DFT results

Crystal  Space group  System  Theory  Remark  Work function [eV]  experimental value
Li₂ZnGe  F4̄3m  (110)-oriented surface, thickness t = 6.5 Å  DFT-PBE  -  3.90  -
SnCuO2  P4mm  sheet, 4 layers  PBE+U  -  5.12  -
Sn₂Si₃CGe₄  Imm2  (010)-oriented surface, thickness t = 6.0 Å  DFT-r2SCAN  -  4.91  -
WGeSi  I4mm  (100)-oriented surface, thickness t = 6.6 Å  DFT (LDA)  -  5.09  -
TiVO4  Cmmm  (010) surface, 9.9 Å film  DFT-PBEsol  -  5.32  -
HfSTe  -  Bi_Te defect in a sheet, 25% Bi doping  DFT-PBE  doubtful  4.73  -
Na₂Au  I4/mcm  (101)-oriented surface, thickness t = 6.5 Å  vdW-DF-cx  -  2.18  -
NbRu₂Al  P4/mmm  (110)-oriented surface, thickness t = 8.7 Å  MS2  -  4.61  -
PbGe  P3m1  (112̄0)-oriented surface, thickness t = 7.8 Å  DFT-PBEsol  -  4.09  -
fcc Cu  -  (111)-oriented surface, thickness t = 10.3 Å  DFT-r2SCAN  -  4.85  work function 4.9 eV (single crystal, (111) face, photoemission)
NiSe  P4/nmm  freestanding sheet, 1 monolayer  PBE+D3(BJ)  doubtful  4.88  -
C  -  N_C defect in a sheet, 1 out of 32  BLYP  -  3.04  -